germanium selenide (GeSe), atomically thin sheet, biaxial in-plane strain ε = -2%; DFT (PBE); mean nearest-neighbour (NN) spacing 2.548 Å; thickness d from the bottommost to the topmost atom 2.664 Å; minimum first-shell coordination distance d_min of Se 2.548 Å; distance from selenium to the furthest atom in its first coordination sphere 2.651 Å
CoPtAl2 (Pmc21, #26), in the unit cell of CoNiAl2; DFT (PBEsol); mean nearest-neighbour (NN) spacing 2.374 Å; avg. NN distance at the Pt site (11 neighbors) 2.583 Å
NbPt3S6Se2 (P2/m), -3% biaxial strain in the (100) plane, other dimensions held; PBE+D3(BJ); mean nearest-neighbour (NN) spacing 2.415 Å; minimum first-shell coordination distance d_min of Nb 2.438 Å; distance from niobium to the furthest atom in its first coordination sphere 2.469 Å
wurtzite zinc sulfide, uniaxial [11-20] strain of -3.6%, laterally clamped; DFT (PBEsol); mean nearest-neighbour (NN) spacing 2.290 Å; minimum first-shell coordination distance d_min of S 2.290 Å; distance from sulfur to the furthest atom in its first coordination sphere 2.299 Å
Ruddlesden-Popper barium orthostannate (I4/mmm, #139), -3.6% biaxial (001) strain at constant perpendicular cell length; DFT (PBE); mean nearest-neighbour (NN) spacing 2.218 Å; minimum first-shell coordination distance d_min of Sn 2.029 Å; distance from tin to the furthest atom in its first coordination sphere 2.098 Å
ScNbC2 (R-3m, #166), +1% biaxial (0001) strain at constant perpendicular cell length; DFT (PBEsol); mean nearest-neighbour (NN) spacing 2.250 Å; minimum first-shell coordination distance d_min of C 2.228 Å; distance from carbon to the furthest atom in its first coordination sphere 2.316 Å
KNaF2 (R-3m, #166), +6.75% shear, axes [11-20] and [0001]; DFT (PBEsol); mean nearest-neighbour (NN) spacing 2.367 Å; minimum first-shell coordination distance d_min of F 2.311 Å; distance from fluorine to the furthest atom in its first coordination sphere 2.654 Å
LiScSTe (Pmm2, #25), -3% biaxial (001) strain at constant perpendicular cell length; DFT (PBEsol); mean nearest-neighbour (NN) spacing 2.456 Å; minimum first-shell coordination distance d_min of S 2.381 Å; distance from sulfur to the furthest atom in its first coordination sphere 2.423 Å
gallium telluride (GaTe), atomically thin sheet, in the unit cell of GaSe; DFT (PBE); mean nearest-neighbour (NN) spacing 2.534 Å; thickness d from the bottommost to the topmost atom 5.292 Å; avg. NN distance at the Te site (3 neighbors) 2.620 Å
In2SSeTe, atomically thin sheet; DFT (PBE); mean nearest-neighbour (NN) spacing 2.740 Å; thickness d from the bottommost to the topmost atom 6.729 Å; unit cell dimension a 4.028 Å; average distance from the In site to the atoms in its nearest-neighbour shell 2.807 Å
Ga4AlP5 (Imm2), -1.5% biaxial strain in the (010) plane, other dimensions held; DFT (PBE); mean nearest-neighbour (NN) spacing 2.355 Å; minimum first-shell coordination distance d_min of Al 2.351 Å; distance from aluminum to the furthest atom in its first coordination sphere 2.363 Å
ZrHfN2 (P4/mmm, #123), in the unit cell of ZrTiN2; DFT (PBE); mean nearest-neighbour (NN) spacing 2.218 Å; avg. NN distance at the Hf site (6 neighbors) 2.225 Å
Mg4I5Br3, sheet, +1.5% biaxial strain in its plane; DFT (PBE); mean nearest-neighbour (NN) spacing 2.826 Å; thickness d from the bottommost to the topmost atom 3.426 Å; minimum first-shell coordination distance d_min of Mg 2.732 Å; distance from magnesium to the furthest atom in its first coordination sphere 2.956 Å
Sn5S4Se (C2/m, #12), in the unit cell of Pb5S4Se; DFT (PBE); mean nearest-neighbour (NN) spacing 2.908 Å; avg. NN distance at the Sn site (6 neighbors) 3.026 Å
CdSn3S2Se2 (R-3m, #166), +1% biaxial (0001) strain at constant perpendicular cell length; DFT-LDA; mean nearest-neighbour (NN) spacing 2.850 Å; minimum first-shell coordination distance d_min of Sn 2.867 Å; distance from tin to the furthest atom in its first coordination sphere 2.944 Å
YbMn2Sb2 (P-3m1, #164), -3% biaxial (0001) strain at constant perpendicular cell length; DFT (PBEsol); mean nearest-neighbour (NN) spacing 2.658 Å; minimum first-shell coordination distance d_min of Mn 2.560 Å; distance from manganese to the furthest atom in its first coordination sphere 2.881 Å
HfTi2SiO8 (Pmmm, #47), in the unit cell of HfTi2GeO8; DFT (PBEsol); mean nearest-neighbour (NN) spacing 1.931 Å; avg. NN distance at the Si site (6 neighbors) 1.916 Å
FeCoPtNi5 (P4/mmm, #123), uniaxial [110] strain of +2.4%, laterally clamped; DFT (PBE); mean nearest-neighbour (NN) spacing 2.524 Å; minimum first-shell coordination distance d_min of Ni 2.517 Å; distance from nickel to the furthest atom in its first coordination sphere 2.608 Å
Cu3Ga3Se2STe3, atomically thin sheet; DFT (PBEsol); mean nearest-neighbour (NN) spacing 2.421 Å; thickness d from the bottommost to the topmost atom 5.543 Å; unit cell dimension a 6.352 Å; avg. NN distance at the Cu site (4 neighbors) 2.482 Å
LaTaO4 (Pmn21), on the lattice of LuTaO4; DFT (PBEsol); mean nearest-neighbour (NN) spacing 1.953 Å; avg. NN distance at the La site (5 neighbors) 2.323 Å
Sc5Ga2N7 (C2/m, #12), in the unit cell of Sc5Al2N7; DFT (PBEsol); mean nearest-neighbour (NN) spacing 2.160 Å; avg. NN distance at the Ga site (6 neighbors) 2.165 Å
As4S3Se3, sheet, -1% biaxial strain in its plane; DFT (PBE); mean nearest-neighbour (NN) spacing 2.417 Å; thickness d from the bottommost to the topmost atom 5.854 Å; minimum first-shell coordination distance d_min of S 2.273 Å; distance from sulfur to the furthest atom in its first coordination sphere 2.545 Å
beryllium bromide (BeBr2) (Ibam, #72), uniaxial [001] strain of +3%, laterally clamped; PBE+D3(BJ); mean nearest-neighbour (NN) spacing 2.199 Å; minimum first-shell coordination distance d_min of Br 2.199 Å; distance from bromine to the furthest atom in its first coordination sphere 2.199 Å
Zr4CAs4 (I4/mmm, #139), +4.5% biaxial (001) strain at constant perpendicular cell length; DFT (PBEsol); mean nearest-neighbour (NN) spacing 2.585 Å; minimum first-shell coordination distance d_min of Zr 2.424 Å; distance from zirconium to the furthest atom in its first coordination sphere 2.695 Å